Q: What does LAK on r²SCAN geometries give for a Zn atom (bonded to 4 O at 1.89 to 2.07 Å) in amorphous InGaZnO4 (cooled at 270 K/ps) (defect-free, quenched sample 2) (remark: such values missed their lab check; a learned potential made the glass)?
A: The quadrupole coupling C_Q of ⁶⁷Zn is 29.2 MHz.

Task: estimate the harmonic transition-state theory on rev-vdW-DF2 result for the Cl-transfer step from adsorbed BHCl to the Rh(211) surface, BHCl* → BH* + Cl* (remark: this method missed its lab check on barriers).
Answer: log10 of the forward rate constant in s⁻¹ (200 °C) 10.1, log10 of the forward rate constant in s⁻¹ (300 °C) 10.6, log10 of the forward rate constant in s⁻¹ (400 °C) 10.8 and log10 of the backward rate constant in s⁻¹ (300 °C, per site at unit coverages) 3.5

Task: estimate the RPBE-D3//r²SCAN+rVV10 result for CF2 on Ge(100)-(2×1) where every dimer carries one OH on one atom and one H on the other, the OH always on the same side of the row (coverage 0.78 per nm², reacted: CHOF2 (with OH from the surface, on Ge)) (remark: not checked against measurements; other products may be lower).
Answer: reactive adsorption energy from the gas (negative if exothermic) -2.27 eV

Task: estimate the DFT-r2SCAN result for Ce-doped orthorhombic Pbcn HfO2 with 6.25% of cation sites doped (in-plane lattice fixed to the polar phase's (111) plane at +1% biaxial strain, most stable orientation of this phase, one Hf30Ce2O64 special quasirandom structure) (remark: not checked against measurements).
Answer: energy relative to the polar Pca21 film 34.9 meV per formula unit

Q: What does DD-PBE0 give for interstitial O in amorphous In-Ga-Zn oxide (In:Ga:Zn = 1:1:4) (at a site where it rests at charge 0 as a peroxide ion, with O bonded to Ga at 1.87 Å, Zn at 2.01 Å, and O bonded to In at 2.10 Å, Ga at 2.16 Å, Fermi level at the conduction band minimum, against ½O2) (remark: a learned potential made the glass; not checked against measurements, and a related check on crystals missed; one site in one model; includes a lasting rearrangement of the glass)?
A: The formation energy (charge 0) is 1.27 eV and the formation energy (charge -2) is -2.71 eV.

Q: What does harmonic transition-state theory on r²SCAN+rVV10//rev-vdW-DF2 give for the reaction Al(CH3CH(CH2)CH3)3* → Al(CH3CH(CH2)CH3)2* + CH3CH(CH2)CH3* on Al-terminated Al3Ta(110) (remark: the same calculation in rev-vdW-DF2 missed its lab check on barriers)?
A: The log10 of the forward rate constant in s⁻¹ (200 °C) is 12.1, the log10 of the forward rate constant in s⁻¹ (300 °C) is 12.2, the log10 of the forward rate constant in s⁻¹ (400 °C) is 12.2, the log10 of the backward rate constant in s⁻¹ (300 °C, per site at unit coverages) is 9.0 and the log10 of the reaction probability per collision from the gas (300 °C) is 0.0.

Task: estimate the DFT-r2SCAN result for an O atom (bonded to 1 In, 1 Ga and 2 Zn; 3.54 Å from the defect) at an O vacancy holding two H (charge +2; as one H on metal and a hydroxyl; the missing O was bonded to 2 In and 2 Zn; nearest metals Zn at 1.8 Å, In at 2.1 Å, In at 2.4 Å, Zn at 3.0 Å and Ga at 3.4 Å) in amorphous multicomponent oxide with In, Ga and Zn cations in a mole ratio of 1:1:2 (remark: not checked against measurements; a learned potential made the glass; without the cell's charged background, about 0.2 eV higher per unit of positive charge; with the core hole its sign may differ).
Answer: initial-state O 1s binding-energy shift (relative to its element's mean in the defect-free film) 0.37 eV and initial-state O 1s binding-energy shift (relative to the same atom without the defect) 0.14 eV

Task: estimate the DFT-HSE06 result for zinc- and tungsten-codoped wurtzite AlN, with 12.5% and 4.17% of cation sites occupied, respectively (fully relaxed Al40Zn6W2N48 supercell, one special quasi-random structure) (remark: the same calculation in r2SCAN+rVV10 missed its lab check).
Answer: optical permittivity perpendicular to c 4.54 and optical permittivity along c 4.83

Q: What does a collision-limit estimate on r²SCAN-D4//PBE0-D3(BJ) give for the gas-phase reaction Li(OMe) → Li + OMe (remark: not checked against measurements)?
A: The log10 of an upper bound on the high-pressure rate constant in s⁻¹ (200 °C) is -21.8, the log10 of an upper bound on the high-pressure rate constant in s⁻¹ (300 °C) is -15.1 and the log10 of an upper bound on the high-pressure rate constant in s⁻¹ (400 °C) is -10.4.

Q: What does DFT-HSE06 give for the Sn(Pb) defect in B1 lead sulphide (remark: a charge may not be stable; this method missed its lab check)?
A: The highest stable charge is 2 e and the lowest stable charge is 0.00 e.

Task: estimate the HSE06 on r²SCAN geometries result for an In atom (bonded to 6 O; 3.55 Å from the defect) at interstitial H (charge -1; as a hydroxyl; nearest metals In at 2.6 Å, In at 2.6 Å, In at 2.7 Å, Ga at 2.8 Å and In at 2.8 Å) in amorphous In-Ga-Zn oxide (In:Ga:Zn = 2:2:1) (remark: such values missed their lab check, which had only other elements; a learned potential made the glass; it may ionize in a larger cell; metals trap two of the electrons, and in HSE06 such forms are almost never as stable as charge +1; the sign means little, as η is near 1).
Answer: quadrupole coupling C_Q of ¹¹⁵In -166 MHz

Q: What does DFT-HSE06 give for the Sb(Si)-H(i) complex in diamond cubic elemental silicon (energetically preferred configuration in each charge state) (remark: the pair may not be bound)?
A: The change in formation energy at a hydrostatic volume change of -1.5% (charge +2, Fermi level at the valence band top) is 195 meV, the change in formation energy at a hydrostatic volume change of +1.5% (charge +2, Fermi level at the valence band top) is -190 meV and the change in formation energy at +1% strain under uniaxial stress along [110] in the most favourable orientation (charge +2, Fermi level at the valence band top) is -14 meV.

Q: What does r²SCAN+rVV10 with HSE06 band edges give for the S(Se) defect in 2H-tungsten(IV) selenide (atoms exchanged with reservoirs of the pure elements) (remark: not checked against measurements)?
A: The formation energy with Fermi level in mid gap is -0.44 eV and the most stable charge with Fermi level in mid gap is 0.00 e.

Task: estimate the optB88-vdW//rev-vdW-DF2 result for the reaction Ti(CH3CH(CH3)O)2N* + H* → Ti(CH3CH(CH3)O)N* + CH3CH(CH3)OH* on N/Ti-terminated TiN(100) (remark: the same calculation in rev-vdW-DF2 missed its lab check; the saddle is only one stage's, and another may be higher; DFT didn't follow the whole path).
Answer: activation barrier from the separately adsorbed reactants 1.94 eV

Task: estimate the DD-PBE0 on HSE06 geometries result for the N(O)-V(Zn) complex in wurtzite zinc(II) oxide (charge +1, spin 1, about C1 symmetry, nucleus: Zn with 3 O at 1.92 to 1.95 Å and 1 N at 2.14 Å, 2.14 Å from the atom with the most spin) (remark: the isotropic part lacks core polarization).
Answer: isotropic ⁶⁷Zn hyperfine coupling a 18.0 MHz and axial ⁶⁷Zn hyperfine coupling b (A∥ = a + 2b) 3.13 MHz

Q: What does DFT-r2SCAN give for O at the coincidence interface of Mo(110) with β-Si3N4(0001) (one solute atom per 1.05 nm², matched at 15:2 surface cells, rotated by 19.5°, Si3N4 strained by 3.6% and 1.5%) (remark: this method missed its lab check; an idealized interface, with no sites tried inside the Si3N4; the fracture surfaces are metastable)?
A: The Rice-Wang change in the work of separation per solute atom (negative if embrittling) (solute on the Mo fracture surface) is -1.10 eV and the change in the work of separation per area (solute on the Mo fracture surface) is -0.17 J/m².

Task: estimate the LAK ΔSCF on r²SCAN geometries result for an In atom (with a share of the trapped electrons; neighbours O at 2.12, 2.13, 2.14 and 2.19 Å; nearest metal In at 3.02 Å; 1.69 Å from the defect) at an O vacancy (charge 0; the missing O was bonded to 4 In; nearest metals In at 1.7 Å, In at 1.9 Å, In at 2.1 Å, In at 2.6 Å and Zn at 3.2 Å) in amorphous multicomponent oxide with In, Ga and Zn cations in a mole ratio of 5:1:3 (remark: not checked against measurements; a learned potential made the glass; it may ionize in a larger cell).
Answer: core-level In 3d binding-energy shift (relative to its element's mean in the defect-free film) -0.42 eV

Q: What does DFT-r2SCAN give for Ga on C's site in C (space group Fd-3m) (charge -1)?
A: The distance from Ga to C (the 4 nearest C) is 1.78 Å and the stretching force constant between Ga and C (the 4 nearest C) is 26.1 eV/Å².

Task: estimate the DFT (LDA) result for wurtzite GaN doped with 16.7% Gd on the cation sites (zero stress, single Ga40Gd8N48 SQS, homogeneous polarization switching via the nonpolar h-BN-like phase) (remark: not checked against measurements).
Answer: switching barrier 360.9 meV per formula unit and energy of the reversed state relative to the start, with the dopants left in place 4.2 meV per formula unit

Q: What does r²SCAN+rVV10 give for a Cl atom (in ClMoO2; bonded to Mo) of reacted MoO2Cl2 (split into ClMoO2 (on O and Ru) and Cl (on Ru)) on Ru(0001) slab with an ordered (2×2) overlayer of O adatoms in threefold hcp positions (¼ monolayer) (adsorbate coverage of 0.99 per nm²) (remark: other products may be lower)?
A: The bond length Cl-Mo is 2.27 Å and the height above the adsorbate-free surface's top heavy atom is 3.4 Å.

Q: What does B2GP-PLYP-D3(BJ)//ωB97X-D3(BJ) give for gaseous TiCl2(NH2) (name: amidodichlorotitanium) (remark: not checked against measurements)?
A: The vertical ionization energy is 8.06 eV, the adiabatic ionization energy is 7.91 eV, the vertical electron affinity is 0.75 eV, the adiabatic electron affinity is 1.18 eV and the anion vertical detachment energy is 1.74 eV.

Q: What does rev-vdW-DF2//r²SCAN+rVV10 give for the reaction Mo(MeCp)(CO)2(NO) → O* + C8H7MoNO2* (Mo(MeCp)(CO)2(NO) = dicarbonyl(methylcyclopentadienyl)(nitrosyl)molybdenum) at a full inhibitor layer of acetic acid (bound by AcOH → C2H3O2* + ½ H2; 7.4 per nm²) on clean W(110) surface (supercell area of 1.48 nm²) (remark: not checked against measurements; from a constrained structure, not a true saddle; the inhibitors move aside, over an unknown barrier)?
A: The transition-state energy (relative to the separated reactants) is 3.90 eV and the activation barrier (from the adsorbed state) is 4.32 eV.

Q: What does r²SCAN+rVV10 give for the reaction C6H9* + H2O → hexyne + OH* at a full inhibitor layer of 3-hexyne (bound by hexyne → C6H9* + ½ H2; 3.3 per nm²) on clean Mo(110) surface (supercell area of 1.54 nm²) (remark: this method missed its lab check on layers' densities and losses)?
A: The activation barrier (from the adsorbed state) is 0.49 eV, the transition-state energy (relative to the separated reactants) is -0.03 eV, the reaction energy (from the separated reactants to the adsorbed products) is -1.09 eV, the reaction energy (from the separated reactants to the separated products) is 1.12 eV and the desorption energy of the gaseous product is 2.21 eV.

Q: What does r²SCAN on r²SCAN+rVV10 geometries give for a freestanding GaN thin film with (0001) orientation and 6 cation layers derived from the wurtzite structure (P63mc) (2×2 slab, positive and negative faces covered with OH⁻ and H⁺, respectively, at 3 per 35 Å² each) (remark: not checked against measurements)?
A: The surface energy (mean of both faces, relative to the crystal and free H2O at 0 K) is 0.20 J/m², the energy relative to the bulk wurtzite (P63mc) phase and free H2O at 0 K is 36.1 meV per cation and the energy change from the bare film (per pair of charges put on the faces, taking up H2O, negative if favorable) is -4.531 eV.

Task: estimate the DFT (LDA) result for rock salt-type AlN:Y (8.33% of cations) (fully relaxed Al44Y4N48 supercell, one special quasi-random structure) (remark: the same calculation in r2SCAN+rVV10 missed its lab check).
Answer: energy relative to the wurtzite phase 227.2 meV per formula unit

Task: estimate the rev-vdW-DF2 on r²SCAN+rVV10 geometries result for the reaction Si-O + NH3 → Si-NH2 + H-O of one molecule with one Si-O bond in amorphous SiO2 of ordinary density, built by bond switching (at one 1.63 Å bond picked for a low transition state, with the attacked Si bonded to 4 O, and the leaving O to 2 Si at an angle of 133° to the bond) (remark: the same calculation in r2SCAN+rVV10 missed its lab check on reaction energies; the glass is a bond-switching model).
Answer: reaction energy (from the free gas and the empty glass, negative if favourable) 0.14 eV

Q: What does r²SCAN + a Boltzmann size-effect model give for Ca2MgPt2 (space group Immm) ((110)-oriented single crystal, current direction [1-11], completely diffuse boundary scattering at the surfaces) (remark: not checked against measurements; its bulk resistivity comes from a calculation that missed its lab check)?
A: The thin-film resistivity at 295 K (5 nm thick) is 25.6 μΩ cm, the thin-film resistivity at 295 K (10 nm thick) is 18.4 μΩ cm and the thin-film resistivity at 295 K (20 nm thick) is 14.5 μΩ cm.

Task: estimate the DFT-HSE06 result for an unsaturated bond on a Ge atom bonded to three other Ge atoms, close to the interface of Al2O3 on Ge(001) (in the germanium, 0.3 Å away from interface 1 with Al2O3, top (001) face) (remark: one site in one model; one charge is only metastable; includes a wider rearrangement of the stack; this method failed its lab check on Si and SiC).
Answer: transition level above valence band of Ge (+1/-1) 0.88 eV, transition level below conduction band of Ge (+1/-1) -0.22 eV, transition level above valence band of amorphous Al2O3 (+1/-1) 3.16 eV and transition level below conduction band of amorphous Al2O3 (+1/-1) 2.28 eV

Task: estimate the rev-vdW-DF2 result for CNH(ads) → CN(ads) + H(ads) on Si-terminated TaSi2(10-12) (remark: the surface itself rearranges; the barrier may be far too high, as the path may not begin at the reactant's lowest pose).
Answer: N-H distance in the transition state (breaking bond) 1.35 Å, magnitude of the transition state's imaginary frequency (rigid slab) 1281 cm-1, net Bader charge on the adsorbate in the transition state -1.26 e and zero-point correction to the forward barrier -0.23 eV

Q: What does ωB97X-D3(BJ) give for the gas-phase silylation Pt(MeCp)(CH3)3 + Si2H6 → Pt(MeCp)(SiH3)(CH3)2 + SiH3CH3?
A: The Pt-Si distance (new bond in the first product) is 2.28 Å, the Pt-Si Mayer bond order (new bond in the first product) is 0.97, the Hirshfeld charge on the Pt in the first product is 0.40 e, the Si-C distance (new bond in the second product) is 1.87 Å, the Si-C Mayer bond order (new bond in the second product) is 1.10 and the Hirshfeld charge on the Si in the second product is 0.31 e.

Task: estimate the r²SCAN+rVV10//rev-vdW-DF2 result for the elementary step CH3CHCHC(CH3)O* → CH3CCHC(CH3)O* + H* at the Co/Si-terminated (100) surface of CoSi (remark: the same calculation in rev-vdW-DF2 missed its lab check; the slab's lower magnetic state isn't used).
Answer: activation barrier from the adsorbed reactant 0.96 eV and energy of the transition state relative to the gas-phase reactant -1.48 eV

Task: estimate the harmonic transition-state theory on rev-vdW-DF2 result for SiCl2F* dissociation to SiCl2* + F* on Si-terminated RhSi(011), a MnP-type structure indexed with b < a < c (remark: this method missed its lab check on barriers).
Answer: log10 of the forward rate constant in s⁻¹ (200 °C) 9.8, log10 of the forward rate constant in s⁻¹ (300 °C) 10.3, log10 of the forward rate constant in s⁻¹ (400 °C) 10.6 and log10 of the backward rate constant in s⁻¹ (300 °C, per site at unit coverages) 5.7